First-principles data

r2SCAN gives AlOF (space group Cmmm) a cell volume per atom of 9.3 Å³ per atom. r2SCAN predicts that ZnRu2O4 (space group Fd-3m) has a net spin moment of 0.29 Bohr magnetons per atom. HSE06 predicts that CaZnNI (space group Pbca) has a calculated direct gap Eg^dir of 3.30 eV. r2SCAN+rVV10 predicts that In3Sn(PF6)3Cl2 (space group P1) has a cell volume per atom of 16.5 Å³ per atom. HSE06 gives Ba2YVO6 (space group Fm-3m) a calculated band gap of 2.84 eV. HSE06+D3 gives ZnAs2Cl2 (space group R-3m) a cell volume per atom of 22.4 Å³ per atom. r2SCAN predicts that Tb5Fe12As7 (space group P4/mmm) has a formation energy per atom of -0.76 eV atom⁻¹. HSE06 gives PtSe (space group P4_2/mmc) a calculated band gap of 0.99 eV. r2SCAN predicts that HfTaPS (space group Imm2) has a modulus of rigidity (G) of 115 GPa and a modulus of elasticity in tension of 286 GPa. r2SCAN+rVV10 gives VTcN4H4 (space group Pm) a formation energy per atom of -0.40 eV atom⁻¹. r2SCAN predicts that AlRh2O6 (space group P4_2/mnm) has a formation energy per atom of -1.52 eV atom⁻¹. the Bethe-Salpeter equation (on r2SCAN's bands, from G0W0's gap) gives BaZnSnWO6 (space group R3m) a calculated lowest dipole-allowed excitonic transition energy (using the G_0W_0 gap) of 3.59 eV.